Computed values

crystal & space group & theory & remark & result \\
\hline
tetragonal Sr$_{2}$IrAgC & P4/mmm & r2SCAN & - & carbon electric field gradient (V$_{zz}$) -5.81 ×10²¹ V/m²; EFG asymmetry (C) 0.00 \\
triclinic C$_{14}$H$_{12}$O$_{2}$ & P$\bar{1}$ & HSE06 & - & calculated E$_{g}$ 3.57 eV \\
monoclinic BaCeMnN$_{4}$ & P2$_{1}$/m & r2SCAN & - & saturation magnetization 0.10 T; spin polarization at E$_{F}$ 100 % \\
monoclinic (NH$_{4}$)$_{2}$C$_{4}$N$_{12}$ & C2/m & r2SCAN+rVV10 & - & effective mass of electrons normal to the (100) plane 30 m₀ \\
La2Ni3Cu & Fmmm & r2SCAN & - & copper electric field gradient (V$_{zz}$) 5.93 ×10²¹ V/m²; EFG asymmetry (Cu) 0.04; magnitude of the Cu quadrupole coupling constant 31.5 MHz; highest nuclear quadrupole resonance frequency of copper 15.8 MHz \\
BaGaSbS4 & P21/m & r2SCAN+rVV10 & - & ΔH$_{f}$ -1.13 eV atom⁻¹ \\
hexagonal Ti$_{6}$MnGe$_{2}$ & P$\bar{6}$2m & r2SCAN & - & spectral reflectance R(λ) at 450 nm 47 %; spectral reflectance R(λ) at 550 nm 48 %; spectral reflectance R(λ) at 633 nm 54 %; spectral reflectance R(λ) at 650 nm 54 % \\
Zr4AuN2 (zirconium gold nitride) & Cmcm & r2SCAN & - & volume-specific absorption cross-section σ$_{abs}$/V of a small sphere in H₂O (400–700 nm) 17 μm²/μm³; volume-specific absorption cross-section σ$_{abs}$/V of a small sphere in H₂O (700–1350 nm) 5.3 μm²/μm³ \\
cubic YAg$_{4}$Au & F$\bar{4}$3m & r2SCAN & - & spectral reflectance R(λ) at 450 nm 52 %; spectral reflectance R(λ) at 550 nm 59 %; spectral reflectance R(λ) at 633 nm 56 %; spectral reflectance R(λ) at 650 nm 57 % \\
hexagonal Ti$_{2}$Fe$_{3}$Al & P6$_{3}$/mmc & r2SCAN & - & average Bader volume per Ti atom 11.1 Å³; average Bader volume per Fe atom 16.7 Å³; average Bader volume per Al atom 9.1 Å³ \\
triclinic C$_{20}$H$_{22}$Cl$_{2}$N$_{2}$O$_{6}$PdS$_{2}$ & P$\bar{1}$ & r2SCAN+rVV10 & - & average Bader charge of N 0.36 e; average Bader charge of H 0.11 e; average Bader charge of Pd 0.51 e; average Bader charge of C 0.05 e; average Bader charge of O -0.73 e; average Bader charge of S 0.43 e \\
tetragonal ordered CaIn$_{0.8}$Al$_{0.2}$ & P4/mmm & r2SCAN & metallic, and in good metals electrons carry most of the heat & Pugh's ratio B/G 1.63; longitudinal sound velocity v$_{L}$ 4.11 km/s; speed of sound (transverse waves) 2.39 km/s; average sound speed v$_{avg}$ 2.65 km/s; Debye temp. 261 K; minimum lattice thermal conductivity κ$_{min}$ 0.54 W m⁻¹ K⁻¹ \\